Simulation summary

* the reaction CH3NC(CH)O* → CH3NC(C)O* + H* on Ru(10-11): harmonic transition-state theory on rev-vdW-DF2 (remark: this method missed its lab check on barriers) log10 k_fwd (s⁻¹) at 200 °C 9.6, log10 k_fwd (s⁻¹) at 300 °C 10.3, log10 k_fwd (s⁻¹) at 400 °C 10.8, log10 of the reverse reaction rate per site in s⁻¹ at unit coverages and 300 °C 5.2
* amorphous Si3N4 with 4.3×10¹⁴ cm⁻² NH2 and 4.3×10¹⁴ cm⁻² NH, RuO4 adsorbed on a full inhibitor layer of benzotriazole (bound by benzotriazole + NH2* → C6H4N3* + NH3; 3.4 per nm²), less one molecule per cell,, at a gas pressure of 10 Pa, in a 1.16 nm² simulation cell: transition-state theory on r2SCAN+rVV10 (remark: not checked against measurements; one patch of a glass that a learned potential made; the slab has a lower form; with estimated vibrations) log10 of the equilibrium site occupancy (fraction of sites) by the intact molecule at 250 °C, neglecting reactions -5.5
* reactant complex of the gas-phase ligand exchange Pt(CH3)2(cod) + BH3 → PtH(CH3)(cod) + BH2CH3, singlet; cod: 1,5-cyclooctadiene: ωB97X-D3(BJ) r_B–C (bond formed during the reaction) 2.99 Å, B–C Mayer BO (bond made in the reaction) 0.04
* pristine Al(111), surface Al atom (bonded to 6 Al, and to Cl of the adsorbate; 0.4 Å above the adsorbate-free surface's top heavy atom) beside reacted SiH2Cl2 (split into ClH2Si (on Al) and Cl (on Al)), surface concentration Γ = 0.91 nm⁻²: r2SCAN ΔSCF on r2SCAN+rVV10 geometries (remark: its lab check passed, but had no case like this; other products may be lower) Fermi-referenced Al 2p3/2 XPS binding energy calibrated to a single measured peak 73.05 eV, Al 2p3/2 core-level shift with respect to the substrate line 0.39 eV, initial-state term of ΔE_B(Al 2p3/2) relative to the substrate line 0.34 eV, screening component of the substrate-referenced aluminum 2p3/2 binding-energy shift 0.05 eV
* the gas-phase ion-pair formation e⁻ + SbClBr → SbBr⁺ + Cl⁻ + e⁻: B2GP-PLYP-D3(BJ)//ωB97X-D3(BJ) (remark: not checked against measurements) thermochemical reaction threshold ΔE(0 K) 7.81 eV
* PtAl2 (Fm-3m), (110) surface: optB88-vdW//rev-vdW-DF2 (remark: not checked against measurements) vacuum work function 4.7 eV
* the reaction SiHI2* → SiHI* + I* on Si-terminated hexagonal MoSi2(10-11): harmonic transition-state theory on RPBE//rev-vdW-DF2 (remark: the surface itself rearranges; an adsorbate has partly split) log10 k_fwd (s⁻¹) at 200 °C 12.1, log10 k_fwd (s⁻¹) at 300 °C 12.2, log10 k_fwd (s⁻¹) at 400 °C 12.3
* alpha-quartz SiO2 (P3221), Er on Si's site, with the pure elements as reservoirs: rev-vdW-DF2 with HSE06 band edges (remark: not converged with the cell's size; the guest's 4f shell is frozen; not checked against measurements) formation energy with the Fermi level at midgap 0.84 eV, stable charge state q at midgap E_F -1 e
* third intermediate in the aqueous cleavage of the Si-N bond of SiH2(NH2)-NHSiH3 (a cluster model of hydrogen-rich nitride or polysilazane) by F⁻, 3 further explicit waters, etchant at 1 mol/L, associative path; at this point: adduct: ωB97M-V/SMD//B3LYP-D4 Si(central)–N(leaving) Wiberg index 0.57, net atomic charge of the silicon centre from intrinsic atomic orbitals 1.31 e, IAO partial charge of the leaving nitrogen atom -1.16 e
* 180° ferroelectric domain wall lying in the (31-40) plane of wurtzite InN, stepped IDB* (a kink each 3½ cells), propagating through movement of those kinks, under +4% c-plane biaxial strain: r2SCAN+rVV10 (remark: one structure has almost no gap) mean In bond length in the bulk-like region of a domain 2.195 Å, average bond length of In at the domain wall 2.196 Å, mean In bond length at the transition state for domain-wall motion 2.203 Å
* gaseous Sn(NMe2)(OH)3: PBE0-D3(BJ) dipole moment 1.06 D, energy of the highest occupied molecular orbital -6.60 eV, calculated E_gap (HOMO-LUMO) 5.23 eV, zero-point energy (ZPE) 318.8 kJ/mol, S°(298 K) 452 J/(mol K), harmonic wavenumber of the strongest infrared band 860 cm^-1
* amorphous InGaZnO4 (cooled at 3 K/ps), Zn atom (bonded to 4 O; 2.43 Å from the defect) at interstitial H (charge +1; as a hydroxyl; nearest metals Zn at 2.4 Å, In at 2.6 Å, In at 2.7 Å, In at 2.8 Å and In at 2.8 Å): r²SCAN (remark: such values missed their lab check; a learned potential made the glass) QCC C_Q for Zn-67 27.9 MHz, asymmetry parameter of the nuclear quadrupole interaction 0.22